First-principles data

B2GP-PLYP-D3(BJ)//ωB97X-D3(BJ) gives gaseous TiF(NMe2)⁻ (doublet, anion of: (dimethylamido)fluorotitanium) (remark: spin-contaminated) an E_el(quartet) − E_el(doublet) of 0.31 eV.
r²SCAN-D4//ωB97X-D3(BJ) gives gaseous TaCl2(NMe2)⁻ (doublet, anion of: dichloro(dimethylamido)tantalum) (remark: a ground state's spin is unsure) an E_el(quartet) − E_el(doublet) of -0.03 eV.
ωB97M-V//ωB97X-D3(BJ) gives gaseous Ru(OH)3 (name: trihydroxoruthenium) an E_el(quartet) − E_el(doublet) of 0.45 eV.
PBE0-D3(BJ)//ωB97X-D3(BJ) predicts that gaseous Zr(NEtMe)2⁻ (doublet, anion of: bis(ethylmethylamido)zirconium) has an E_el(quartet) − E_el(doublet) of 0.35 eV.
PBE0-D3(BJ)//ωB97X-D3(BJ) predicts that gaseous Ti(OtBu) (name: (tert-butoxo)titanium) (remark: a ground state's spin is unsure) has an E_el(quartet) − E_el(doublet) of -0.17 eV.
B2GP-PLYP-D3(BJ)//ωB97X-D3(BJ) predicts that gaseous Ru(CO)2⁺ (doublet, cation of: dicarbonylruthenium) has an E_el(quartet) − E_el(doublet) of 0.33 eV.
B2GP-PLYP-D3(BJ)//ωB97X-D3(BJ) gives gaseous CoMe(CO)2⁺ (doublet, cation of: dicarbonyl(methyl)cobalt) (remark: a ground state's spin is unsure; spin-contaminated) an E_el(quartet) − E_el(doublet) of 0.51 eV.
r²SCAN-D4//ωB97X-D3(BJ) gives gaseous FeCpCl(CO)2⁻ (doublet, anion of: dicarbonylchloro(cyclopentadienyl)iron) an E_el(quartet) − E_el(doublet) of 0.69 eV.
B2GP-PLYP-D3(BJ)//ωB97X-D3(BJ) gives gaseous Mo(CO)2(CNMe)⁺ (doublet, cation of: dicarbonyl(methyl isocyanide)molybdenum) (remark: a ground state's spin is unsure) an E_el(quartet) − E_el(doublet) of 0.33 eV.
r²SCAN-D4//ωB97X-D3(BJ) gives gaseous Ru(Me-amd)(CO) (name: carbonyl(N,N'-dimethylacetamidinato)ruthenium) an E_el(quartet) − E_el(doublet) of 0.27 eV.
B2GP-PLYP-D3(BJ)//ωB97X-D3(BJ) gives gaseous ZrMe2⁻ (doublet, anion of: dimethylzirconium) (remark: spin-contaminated) an E_el(quartet) − E_el(doublet) of 0.46 eV.
r²SCAN-D4//ωB97X-D3(BJ) gives gaseous MoOCl(OH)⁻ (doublet, anion of: chloro(hydroxo)oxomolybdenum) an E_el(quartet) − E_el(doublet) of 0.23 eV.
r²SCAN-D4//ωB97X-D3(BJ) predicts that gaseous W(O)H2⁻ (doublet, anion of: dihydridooxotungsten) (remark: a ground state's spin is unsure) has an E_el(quartet) − E_el(doublet) of 0.02 eV.
PBE0-D3(BJ)//ωB97X-D3(BJ) predicts that gaseous OsS3⁻ (doublet, anion of: osmium trisulfide) has an E_el(quartet) − E_el(doublet) of 0.48 eV.
ωB97M-V//ωB97X-D3(BJ) gives gaseous TaCl(NMe2) (name: chloro(dimethylamido)tantalum) (remark: a ground state's spin is unsure; spin-contaminated) an E_el(quartet) − E_el(doublet) of 0.17 eV.
B2GP-PLYP-D3(BJ)//ωB97X-D3(BJ) gives gaseous IrOCl⁺ (doublet, cation of: chlorooxoiridium) (remark: spin-contaminated) an E_el(quartet) − E_el(doublet) of 0.55 eV.
ωB97M-V//ωB97X-D3(BJ) gives gaseous RhBr(CO)⁺ (doublet, cation of: bromo(carbonyl)rhodium) an E_el(quartet) − E_el(doublet) of 0.29 eV.
B2GP-PLYP-D3(BJ)//ωB97X-D3(BJ) predicts that gaseous MnH(CO)3⁻ (doublet, anion of: tricarbonylhydridomanganese) has an E_el(quartet) − E_el(doublet) of 0.80 eV.
PBE0-D3(BJ)//ωB97X-D3(BJ) gives gaseous Rh(acac)⁻ (doublet, anion of: (acetylacetonato)rhodium) (remark: a ground state's spin is unsure) an E_el(quartet) − E_el(doublet) of 0.02 eV.
PBE0-D3(BJ)//ωB97X-D3(BJ) gives gaseous Ru(OAc)2⁻ (doublet, anion of: bis(acetato)ruthenium) an E_el(quartet) − E_el(doublet) of 0.05 eV.
r²SCAN-D4//ωB97X-D3(BJ) predicts that gaseous CoCp2 (name: bis(cyclopentadienyl)cobalt) (remark: a ground state's spin is unsure) has an E_el(quartet) − E_el(doublet) of 0.57 eV.
PBE0-D3(BJ)//ωB97X-D3(BJ) predicts that gaseous MoOClI⁻ (doublet, anion of: chloroiodooxomolybdenum) has an E_el(quartet) − E_el(doublet) of 0.09 eV.
r²SCAN-D4//ωB97X-D3(BJ) predicts that gaseous IrOBr⁺ (doublet, cation of: bromooxoiridium) has an E_el(quartet) − E_el(doublet) of 0.17 eV.
r²SCAN-D4//ωB97X-D3(BJ) gives gaseous MnI(CO)3⁻ (doublet, anion of: tricarbonyliodomanganese) an E_el(quartet) − E_el(doublet) of 0.54 eV.